DFT results

Within DFT (PBEsol), hexagonal tantalum indium sulfide TaInS2 (P-6m2) (+0.5% strain applied along the [1-100] axis) is found to have an average volume per atom of 20.3 Å³/atom.